1. YZnIn in P-6m2: DFT-PBEsol V/N 21.8 A^3/atom